Computed values

| Formula | System | Method | Remark | Mean energy of the minority-spin W d level in the conduction band (above the valence band edge) [eV] | Bottom of the minority-spin W d level in the conduction band (above the valence band edge) [eV] | Top of the minority-spin W d level in the conduction band (above the valence band edge) [eV] | Filling of the minority-spin W d level in the conduction band [%] | Share on W of the minority-spin W d level in the conduction band [%] |
|---|---|---|---|---|---|---|---|---|
| W_Sn-doped Zn2SnO4 (P4122) at 25% site fraction, 3.1×10²¹ W/cm³ | periodically doped with neutral impurities, r2SCAN cell parameters from before doping, excluding SOC | HSE06 on r²SCAN geometries | not checked against measurements | 6.07 | 5.51 | 6.77 | 0.0 | 65 |